Simulation summary

nickeline (NiAs) in No. 194, (10-10) face, 12.6 Å slab; LDA; WF 5.13 eV